r²SCAN predicts that Ta$_{2}$O$_{3}$F$_{3}$ (R-3m, no. 166) has a volume of 16 Å³ per atom.